DFT results

r2SCAN+rVV10 gives Pb9O4Br10 (P4/n, No. 85) a closest Pb–O contact distance of 2.27 Å, a closest Pb–Br contact distance of 2.78 Å and a closest O–Br contact distance of 3.43 Å.

r2SCAN+rVV10 predicts that Ba2RuAgN (P4/mmm, No. 123) has a closest Ru–N contact distance of 1.89 Å, a closest Ba–N contact distance of 2.87 Å and a closest Ba–Ag contact distance of 3.44 Å.

r2SCAN gives La3Mg2Ga (Cmmm) a closest La–Ga contact distance of 3.21 Å and a closest La–Mg contact distance of 3.40 Å.

r2SCAN predicts that Ti2NbP (Cmcm, No. 63) has a closest Ti–P contact distance of 2.49 Å and a closest Nb–P contact distance of 2.64 Å.

r2SCAN gives Ca2RhTiO6 (P2_1/c, No. 14) a closest Ti–O contact distance of 1.94 Å, a closest Rh–O contact distance of 1.98 Å and a closest Ca–O contact distance of 2.33 Å.

r2SCAN+U gives Gd4Fe4O11 (P1, No. 1) a closest Fe–O contact distance of 1.96 Å and a closest Gd–O contact distance of 2.19 Å.

r2SCAN+rVV10 gives CH3Br (Cmc2_1, No. 36) a closest C–H contact distance of 1.08 Å and a closest C–Br contact distance of 1.96 Å.

r2SCAN predicts that RbRuTeO6 (P312, No. 149) has a closest Te–O contact distance of 1.94 Å, a closest Ru–O contact distance of 1.96 Å and a closest Rb–O contact distance of 2.89 Å.